| compound | case | functional | remark | result |
|---|---|---|---|---|
| bare tungsten(110) | MoCl5 adsorbed on a full inhibitor layer of CF3C2H4SH (bound by CF3C2H4SH → C3H4SF3* + ½ H2; 6.1 per nm²), less one molecule per cell,, slab cell with a surface area of 1.48 nm² | rev-vdW-DF2//r2SCAN+rVV10 | not checked against measurements; it binds more strongly between the inhibitors; the reference layer relaxed to a lower form | molecular E_ads, negative for exothermic adsorption -0.42 eV |
| amorphous SiO2 with 4.1 OH per nm² | reaction O-[C3H9Si]* + Ni(dmap)2 → O-Ni(dmap)* + [C3H9Si]dmap (Ni(dmap)2 = bis(1-dimethylamino-2-propoxo)nickel) at a full inhibitor layer of (dimethylamino)trimethylsilane (bound by SiMe3(NMe2) + H* → SiC3H9* + C2H7N; 2.8 per nm²), less one molecule per cell,, 1.45 nm² cell | r2SCAN+rVV10 | one patch of a glass that a learned potential made; the slab has a lower form | Bader atomic charge of the Si atom taking part in the reaction, at the transition state 2.97 e; Bader atomic charge of the Ni atom taking part in the reaction, at the transition state 0.96 e |
| bare copper(111) | reaction Ru(tmm)(CO)3 → Ru(tmm)(CO)2* + CO* (Ru(tmm)(CO)3 = tricarbonyl(trimethylenemethane)ruthenium) at a full inhibitor layer of octylphosphonic acid (bound by OctPO3H2 → PC8H18O3* + ½ H2; 5.4 per nm²), in-plane cell area 1.48 nm², pressure of the gas 10 Pa | transition-state theory on r2SCAN+rVV10 | not checked against measurements; a surface atom is drawn up, over an unknown barrier; from a constrained structure, not a true saddle; the inhibitors move aside, over an unknown barrier; with estimated vibrations | log10 of the attempt frequency for reaction from the adsorbed state in s⁻¹ at 250 °C 12.6; log10 k_fwd (k_fwd in s⁻¹, adsorbed reactant) at 250 °C -50.0 |
| amorphous HfO2 with 6.7 OH per nm² | reaction O-[C3H9Si]* + Hf(NO3)4 → O-Hf(NO3)3* + [C3H9Si]NO3 at a full inhibitor layer of (dimethylamino)trimethylsilane (bound by SiMe3(NMe2) + H* → SiC3H9* + C2H7N; 2.5 per nm²), less one molecule per cell,, 1.19 nm² cell, gas at 10 Pa | transition-state theory on ωB97M-V//r2SCAN+rVV10 | not checked against measurements; one patch of a glass that a learned potential made; with estimated vibrations | log10 k_fwd (k_fwd in s⁻¹, adsorbed reactant) at 250 °C -7.4 |
| bare Ru(0001) versus amorphous TiO2 with 4.1 OH per nm² | initial uptake of (2,4-dimethylpentadienyl)(ethylcyclopentadienyl)ruthenium with no inhibitor, precursor at 10 Pa | transition-state theory on rev-vdW-DF2//r2SCAN+rVV10 (no better than guessing on published processes) | this method missed its lab check on sticking probabilities; first steps on ideal surfaces, not a film's selectivity; one patch of a glass that a learned potential made; this approach missed its lab check on selectivity; uptake on Ru(0001) may be too high; uptake on TiO2 is rough | log10[uptake rate on Ru(0001) / uptake rate on TiO2] at 150 °C 3.4; log10[uptake rate on Ru(0001) / uptake rate on TiO2] at 250 °C 3.1; log10[uptake rate on Ru(0001) / uptake rate on TiO2] at 350 °C 3.5 |
| Co(0001) slab carrying a complete H adlayer in the fcc hollows | reaction Ru(EtCp)2 → Ru(EtCp)* + EtCp* (Ru(EtCp)2 = bis(ethylcyclopentadienyl)ruthenium), slab cell with a surface area of 0.84 nm² | r2SCAN+rVV10 | not checked against measurements | reaction energy with the products still adsorbed, referenced to the separated reactants 0.38 eV |
| wurtzite CoO(0001) with 5.7 bridging OH per nm² (a model of cobalt's native oxide) | reaction Ru(tmm)(CO)3 → Ru(tmm)(CO)2* + CO (Ru(tmm)(CO)3 = tricarbonyl(trimethylenemethane)ruthenium) at a full inhibitor layer of aniline (bound by aniline + OH* → C6H6N* + H2O; 3.6 per nm²), 1.40 nm² cell | rev-vdW-DF2//r2SCAN+rVV10 | not checked against measurements; this method nearly closes the oxide's gap | reaction energy with the products still adsorbed, referenced to the separated reactants 1.91 eV; reaction energy between isolated reactants and isolated products 1.82 eV |
| Ru(0001) surface covered by a quarter monolayer of oxygen on hcp sites in a (2×2) pattern | reaction HfCl4 → HfCl3* + Cl* at a full inhibitor layer of aniline (bound by aniline → C6H6N* + ½ H2; 4.0 per nm²), less one molecule per cell,, in-plane cell area 1.76 nm², pressure of the gas 10 Pa | transition-state theory on optB88-vdW//r2SCAN+rVV10 | not checked against measurements; from a constrained structure, not a true saddle; with estimated vibrations | activation energy for reaction out of the adsorbed state from the Arrhenius equation at 250 °C 0.23 eV; log10 k_fwd (k_fwd in s⁻¹, adsorbed reactant) at 250 °C 10.9; log10 of the rate constant of the reverse reaction in s⁻¹ at 250 °C 8.0; lg of the reactive collision probability at the surface at 250 °C 0.0 |
| amorphous Si3N4 with 4.3 NH2 and 4.3 NH per nm² | HfCl4 adsorbed on a full inhibitor layer of octylphosphonic acid (bound by OctPO3H2 + NH2* → PC8H18O3* + NH3; 4.3 per nm²), 1.16 nm² cell | rev-vdW-DF2//r2SCAN+rVV10 | not checked against measurements; one patch of a glass that a learned potential made; the slab has a lower form | molecular E_ads, negative for exothermic adsorption -0.32 eV |
| bare TiN(100) slab | reaction Ru(tmm)(CO)3 → Ru(tmm)(CO)2* + CO* (Ru(tmm)(CO)3 = tricarbonyl(trimethylenemethane)ruthenium) at a full inhibitor layer of iodoethane (bound by EtI → C2H5* + I*; 1.7 per nm²), less one molecule per cell,, slab cell with a surface area of 1.78 nm² | r2SCAN+rVV10 | an unconfirmed saddle; its electronic state is in doubt | reacting Ru-C distance at the transition state 2.50 angstrom; reacting C-Ti distance at the transition state 2.29 angstrom |
| bare platinum(111) | reaction MoCl5 → MoCl4* + Cl* at a full inhibitor layer of pyridine (bound by pyridine → C5H4N* + ½ H2; 4.2 per nm²), less one molecule per cell,, in-plane cell area 1.67 nm², pressure of the gas 10 Pa | transition-state theory on optB88-vdW//r2SCAN+rVV10 | not checked against measurements; an unconfirmed saddle; its electronic state is in doubt; the inhibitors move aside, over an unknown barrier; with estimated vibrations | log10 of the rate constant of the reverse reaction in s⁻¹ at 400 °C 11.6 |
| bare CoSi2(111), ending in a Si-Co-Si trilayer | tricarbonyl(trimethylenemethane)ruthenium adsorbed, 1.10 nm² cell | transition-state theory on r2SCAN+rVV10 | not checked against measurements; a lower, reacted state exists; includes a rearrangement of the surface; the adsorbed molecule has a nearly broken bond | molecular desorption activation energy from the local Arrhenius slope at 250 °C 3.10 eV; log10 of the prefactor of molecular desorption in s⁻¹ at 250 °C 20.3; log10 of the molecular desorption rate constant in s⁻¹ at 150 °C -16.5; log10 of the molecular desorption rate constant in s⁻¹ at 250 °C -9.5; log10 of the molecular desorption rate constant in s⁻¹ at 350 °C -4.7; log10 of the molecular desorption rate constant in s⁻¹ at 450 °C -1.3 |
| W native oxide, modeled as a-WO3 with 4.1 OH/nm² | reaction C4H10O3P* + H2O → BuPO3H2 + OH* at a full inhibitor layer of butylphosphonic acid (bound by BuPO3H2 + OH* → PC4H10O3* + H2O; 1.4 per nm²), in-plane cell area 1.46 nm², pressure of the gas 10 Pa | transition-state theory on optB88-vdW//r2SCAN+rVV10 | r2SCAN+rVV10 missed its lab check on layers' densities and losses; one patch of a glass that a learned potential made; with estimated vibrations | Arrhenius-form activation energy for release of the gaseous product from the surface at 250 °C 1.35 eV; log10 of the desorption rate constant of the gaseous product in s⁻¹ at 250 °C 6.4 |
| hydroxylated monoclinic ZrO2(-111), with 4.5 bridging OH per nm², carrying the product of O-H* + Ru(dmpd)2 → O-Ru(dmpd)* + Hdmpd | reaction Ru(dmpd)* + H2 → RuH* + Hdmpd, in-plane cell area 1.33 nm², pressure of the gas 10 Pa | transition-state theory on ωB97M-V//r2SCAN+rVV10 | not checked against measurements; a structure isn't fully relaxed; includes a rearrangement of the surface; the precursor's own reaction is doubtful; the product can fall back, so it assumes a further step that takes 1 s; with estimated vibrations | common logarithm of the net per-site reaction rate in s⁻¹ at 150 °C, competition from other reactions ignored -12.7; common logarithm of the net per-site reaction rate in s⁻¹ at 250 °C, competition from other reactions ignored -12.4; common logarithm of the net per-site reaction rate in s⁻¹ at 350 °C, competition from other reactions ignored -12.2; common logarithm of the net per-site reaction rate in s⁻¹ at 450 °C, competition from other reactions ignored -12.1 |
| amorphous Al2O3 with 7.2 OH/nm² | reaction O-H* + MoCl5 → O-MoCl4* + HCl at a full inhibitor layer of FC6H4NH2 (bound by FC6H4NH2 + OH* → C6H5NF* + H2O; 3.6 per nm²), in-plane cell area 1.11 nm², pressure of the gas 10 Pa | transition-state theory on HSE06-D3(BJ)//r2SCAN+rVV10 | not checked against measurements; from a constrained structure, not a true saddle; one patch of a glass that a learned potential made; the adsorbed precursor is ionized, so this holds only at about one per cell; the slab has a lower form; with estimated vibrations | log10 k_fwd (k_fwd in s⁻¹, adsorbed reactant) at 400 °C -5.6 |
| bare molybdenum(110) | reaction [C6H5N]H* + Ta(NtBu)(NMe2)3 → [C6H5N]Ta(NtBu)(NMe2)2* + HNMe2 (Ta(NtBu)(NMe2)3 = (tert-butylimido)tris(dimethylamido)tantalum) at a full inhibitor layer of aniline (bound by aniline → C6H6N* + ½ H2; 2.6 per nm²), slab cell with a surface area of 1.54 nm² | r2SCAN+rVV10 | not checked against measurements | E_TS relative to the separated reactants 0.54 eV; activation energy from the adsorbed state 1.49 eV; reaction energy with the products still adsorbed, referenced to the separated reactants -0.34 eV; reaction energy between isolated reactants and isolated products -0.37 eV |